Simulation summary

When BeCd3Te4 in P-43m is calculated with SevenNet-l3i5 (machine-learned potential), the cell volume per atom is 32.8 A^3/atom.
When Cs3Rb5S4 in Pm is calculated with LDA, the cell volume per atom is 33.6 A^3/atom.
When rhombohedral Na$_7$TaO$_6$ (sodium tantalum oxide) in R3 is calculated with MACE-MPA-0 (machine-learned potential), the cell volume per atom is 13.6 A^3/atom.
We ran PBEsol on WMoVCrC2 in P4mm and found that its cell volume per atom is 10.9 A^3/atom.